DFT results

With HSE06 ΔSCF on r²SCAN+rVV10 geometries, we obtain for a surface O atom (bonded to H and Hf, and to Mo of the adsorbate; accepting an H bond from O; 0.3 Å below the adsorbate-free surface's top heavy atom) beside intact adsorbed MoF6 on hydroxylated monoclinic HfO2(-111), with 2.3 terminal OH, 2.3 bridging OH and 2.3 H2O per nm² (coverage 0.76 per nm²) (remark: its lab check passed, but had no case like this; a bond of the surface opens) an E_B(O 1s) (adsorbate-free surface E_vac = 0, calibrated to one experimental line) of 537.25 eV and an O 1s CLS relative to the substrate component of 2.53 eV.

Calculations on an O atom (in C7H9MgO3; bonded to C and O; one of 2 alike) of the adsorbed product of the step O-Mg(EtCp)* + O3 → O-Mg(EtCpO3)* (earlier: Mg(EtCp)2 binds at O-H and loses EtCp as EtCpH) on OH-terminated α-cristobalite SiO2(101) bearing 4.9 single Si–OH groups per square nanometer (coverage 0.61 per nm²) with r²SCAN ΔSCF on r²SCAN+rVV10 geometries (remark: its lab check passed, but had no case like this; the product may have lower forms; less sure, as electrons probably drifted into a level that the hole pulls down) yield an E_B(O 1s) (adsorbate-free surface E_vac = 0, calibrated to one experimental line) of 538.02 eV, an O 1s CLS relative to the substrate component of 0.04 eV and a relaxation contribution to the O 1s chemical shift with respect to the substrate peak of -0.48 eV.